The hydrogen interstitial complexed with tantalum replacing hafnium in ordered Hf0.5Zr0.5O2 (Pc) (polar orthorhombic phase, Hf and Zr in alternate (001) planes, charge -1, spin 1/2, about C1 symmetry, nucleus: H with 1 Ta at 1.82 Å, 1 Zr at 2.02 Å and 1 Hf at 2.44 Å, part of the defect, 1.82 Å from the atom with the most spin) was studied in PBEsol on HSE06 geometries, where its A_iso(¹H) equals -17.5 MHz, its axial component b of the ¹H hyperfine tensor (with A∥ = a + 2b) equals 6.23 MHz and its net unpaired spin inside the atomic Voronoi polyhedron equals 0.049 electrons.
The hydrogen interstitial complexed with calcium replacing aluminum in w-AlN (charge -1, spin 1/2, about Cs symmetry, nucleus: H with 3 Al at 2.00 to 2.10 Å, 4 N at 2.13 to 2.29 Å and 1 Ca at 2.27 Å, part of the defect and with the most spin) was studied in DD-PBE0 on HSE06 geometries (remark: this charge is never the stable one), where its A_iso(¹H) equals 1063 MHz, its axial component b of the ¹H hyperfine tensor (with A∥ = a + 2b) equals 2.41 MHz and its net unpaired spin inside the atomic Voronoi polyhedron equals 0.504 electrons.